{"compound": "4H-silicon carbide", "space_group": "P6₃mc", "system": "S–F defect pair (S(C)–Fᵢ), 4H polytype, charge 0, Cs symmetry, atom: the defect's F, with 3 Si, 1 S and 4 C as neighbours", "method": "r²SCAN", "on-site IFC along the stiffest principal axis (rest of the lattice fixed) [eV/Å²]": 15.1, "on-site force constant along the intermediate principal axis (all other atoms fixed) [eV/Å²]": 13.9, "on-site force constant along the softest direction (all other atoms fixed) [eV/Å²]": 13.0}
{"compound": "wurtzite aluminum nitride", "space_group": "P6₃mc", "system": "Be–S defect pair (Be(Al)–S(N)), charge +1, Cs symmetry, atom: the defect's Be, with 2 N and 1 S as neighbours", "method": "r²SCAN", "on-site IFC along the stiffest principal axis (rest of the lattice fixed) [eV/Å²]": 21.4, "on-site force constant along the intermediate principal axis (all other atoms fixed) [eV/Å²]": 13.5, "on-site force constant along the softest direction (all other atoms fixed) [eV/Å²]": 4.84}